{"formula": "Sr2BaO3", "sg": "P-3m1", "xc": "DFT-PBEsol", "modulus of rigidity (Hill average) [GPa]": 49.97, "VRH-averaged elastic modulus E [GPa]": 125.8, "C11 [GPa]": 149.7, "C12 [GPa]": 52.36, "C13 [GPa]": 56.55}
{"formula": "La3H2FCl6", "sg": "Cm", "xc": "HSE06+D3(BJ)", "remark": "doubtful", "hole effective mass (harmonic mean over directions) [m_0]": 4.734}
{"formula": "AlGaPdNi", "sg": "F-43m", "xc": "SevenNet-l3i5 (machine-learned potential)", "remark": "without LO-TO splitting", "highest-frequency Γ mode without LO–TO splitting [cm^-1]": 246}
{"formula": "Ag3ZrY2", "sg": "P-3m1", "case": "on the lattice of Y2ZrRh3", "xc": "DFT (LDA)", "mean density of states in a window of roughly ±0.2 eV centred on E_F [states/eV per atom]": 1.036}
{"formula": "IrRuNb", "sg": "P6_3/mmc", "xc": "MS-PBEl", "mean density of states in a window of roughly ±0.2 eV centred on E_F [states/eV per atom]": 0.539}
{"formula": "TiGeO4", "sg": "I-4m2", "case": "1 + 1 superlattice", "xc": "DFT-PBEsol", "volume per atom [Å³ per atom]": 11}
{"formula": "Be2RbF5", "sg": "C2", "case": "+6.75% shear strain between [001] and [010]", "lab value": "unstrained Be2RbF5 (phase not stated): refractive index 1.332 (mean index)", "xc": "DFT-r2SCAN", "softest optical mode frequency at q = 0 (negative if unstable) [cm^-1]": 48.44, "mean high-frequency relative permittivity": 1.841, "long-wavelength index of refraction (isotropic average)": 1.357}
{"formula": "GaAl3N4", "sg": "P-43m", "case": "at 10 GPa", "xc": "DFT-PBEsol", "softest optical mode frequency at q = 0 (negative if unstable) [cm^-1]": 243.3, "κ_l,avg (300 K) [W/(m·K)]": 147.5, "κ_l,avg (300 K, no isotope scattering) [W/(m·K)]": 156.1}